{"compound": "hydroxylated anatase TiO₂(001) with 4.7 terminal OH/nm²", "system": "reaction O-H* + SiH2Cl2 → O-SiH2Cl* + HCl (first ligand exchange), 1.28 nm² cell", "method": "r²SCAN+rVV10", "remark": "not checked against measurements; other bonds change too", "reaction energy after desorption of the gaseous product, relative to the separated reactants [eV]": 0.11}
{"compound": "surface reaction CH₃CH₂I(a) → C₂H₅(a) + I(a) on Ru(0001) at a pre-existing C₂H₅ coverage of 4.9 nm⁻²", "system": "1.02 nm² cell", "method": "RPBE//rev-vdW-DF2", "remark": "not checked against measurements; the layer has a lower arrangement that the search missed; the search may have missed a lower arrangement of the layer", "ΔE_rxn (species adsorbed separately) [eV]": -0.92}
{"compound": "MgF₂(110) surface", "system": "ligand transfer F* + GeCl4 → Cl* + GeFCl3, which hands Cl to a top Mg atom (originally bonded to 5 F), 1.58 nm² cell", "method": "HSE06-D3(BJ)//r²SCAN+rVV10", "remark": "not checked against measurements; the ligand ends on another atom", "ΔEr from isolated reactants to desorbed products [eV]": 0.40}
{"compound": "CH₃OH* dissociating to CH₂OH* + H* on Rh(111) at 2.5 Me-amd/nm²", "system": "1.57 nm² cell, Me-amd: N,N'-dimethylacetamidinate", "method": "r²SCAN+rVV10//rev-vdW-DF2", "remark": "not checked against measurements; the slab's lower magnetic state isn't used", "ΔE_rxn (species adsorbed separately) [eV]": -0.21}
{"compound": "F-terminated Si(100)-(2×1) (one F per dimer atom)", "system": "etch step F(g) → F (on the site's own Si), with the surface's Si-Si parted (the first reaction of F• near the Si-Si dimer bond of (*Si)2(*SiF)SiF; biaxially strained by -2%), 1.14 nm² cell", "method": "r²SCAN+rVV10", "remark": "not checked against measurements", "reaction energy from separated reactants to product [eV]": -3.73}
{"compound": "elementary step Hf(NH₂)I₄* → HfI₄* + NH₂* on HfN(100) with mixed Hf/N termination", "method": "optB88-vdW//rev-vdW-DF2", "remark": "this method puts whole depositions too far uphill", "ΔE_rxn (species adsorbed separately) [eV]": -0.09}
{"compound": "reaction NiCpN* → Ni(Cp)* + N* on Al-terminated NiAl(100)", "method": "RPBE//rev-vdW-DF2", "remark": "this method puts whole depositions too far uphill", "ΔE_rxn (species adsorbed separately) [eV]": -1.53}
{"compound": "surface dissociation step SiClI₂* + * → SiClI* + I* on Si/Ti-terminated Ti₅Si₃(0001)", "method": "RPBE//rev-vdW-DF2", "remark": "not checked against measurements; the program warned about an electronic state", "ΔE_rxn (species adsorbed separately) [eV]": -1.35}
{"compound": "amorphous Si3N4 with 4.3 NH2 and 4.3 NH per nm²", "system": "etch step (*N)Si(OH)3 + H2O(g) → *NH + Si(OH)4(g) (H2O breaking the last Si-N back bond, with a neighbouring group of the surface as the proton's relay; once the site has reacted with 2 H2O), at the Si that starts bonded to O at 1.62, O at 1.64, O at 1.64 and N at 1.75 Å, whose 1.75 Å bond breaks, 1.16 nm² cell", "method": "rev-vdW-DF2//r²SCAN+rVV10", "remark": "not checked against measurements; its edge-sharing tetrahedra may be unusually reactive; one patch of a glass that a learned potential made; one site of one small amorphous model; the surface is metastable, as it has a lower form", "relative energy of the separated products (separated reactants = 0) [eV]": 0.07, "adsorbed product complex energy with respect to the isolated reactants [eV]": -0.83, "desorption energy of the gas-phase product [eV]": 0.90}
{"compound": "MgSiO₃ in non-crystalline form", "system": "reaction Mg-O + HCl → Mg-Cl + H-O of one molecule with one Mg-O bond, at one 2.1 Å bond picked as typical, with the attacked Mg bonded to 5 O, and the leaving O to 1 Si and 3 Mg at angles of 89°, 94° and 141° to the bond", "method": "r²SCAN+rVV10", "remark": "this method missed its lab check on reaction energies; a learned potential made the glass; other bonds change too; the search is unsure in glasses with a metal; the molecule falls apart with no barrier; includes a settling of the glass itself", "ΔEr with respect to the isolated gas molecule and the empty glass host (exothermic if < 0) [eV]": -0.12}
{"compound": "amorphous GeSe2", "system": "reaction Se-Se + HBr → Se-Br + H-Se of one molecule with one Se-Se bond, mean over 3 typical bonds", "method": "r²SCAN on r²SCAN+rVV10 geometries", "remark": "the same calculation in r2SCAN+rVV10 missed its lab check on reaction energies; a learned potential made the glass; many such bonds gave no path; at some sites the attacked bond doesn't fully break; at some sites it includes a lasting rearrangement of the glass", "ΔEr with respect to the isolated gas molecule and the empty glass host (exothermic if < 0) [eV]": 0.58}
{"compound": "CCHCHO* + O* → CCHCO* + OH* on Pt(111)", "method": "RPBE//rev-vdW-DF2", "remark": "not checked against measurements", "ΔE_rxn (species adsorbed separately) [eV]": -0.49}